First-principles data

1. YTaGe (P4/nmm): r2SCAN DOS near E_F (about ±0.2 eV) 0.930 states/eV per atom
2. LaYNi2Ge4 (Amm2): r2SCAN+rVV10 DOS near E_F (about ±0.2 eV) 0.413 states/eV per atom
3. MgLa2Al (Fm-3m), (110) surface, 8.1 Å film: HSE06 (remark: doubtful) DOS near E_F (about ±0.2 eV) 0.738 states/eV per atom
4. LiUN2(001) slab (I41/amd), 13.8 Å film: PBEsol+SOC (remark: doubtful) DOS near E_F (about ±0.2 eV) 1.232 states/eV per atom, highest spin moment of any atom 0.786 Bohr magnetons, largest magnitude of the atomic orbital moment μ_L 0.874 Bohr magnetons
5. YScCr2O8(100) slab (I-4m2), 10.4 Å film: HSE06 (remark: doubtful: the run may have ended in a false, metastable or unconverged electronic or spin state) DOS near E_F (about ±0.2 eV) 0.117 states/eV per atom
6. TaMn2Ge (Fm-3m): r2SCAN DOS near E_F (about ±0.2 eV) 0.343 states/eV per atom, Fermi-surface average of v_F 3.924 10⁵ m/s, spin polarization near the Fermi level -2.58 %, highest spin moment of any atom 3.196 Bohr magnetons
7. PdNiSb(110) slab (F-43m), 6.2 Å film: WC DOS near E_F (about ±0.2 eV) 0.870 states/eV per atom
8. Mg2B (C2/m): optB86b-vdW DOS near E_F (about ±0.2 eV) 0.315 states/eV per atom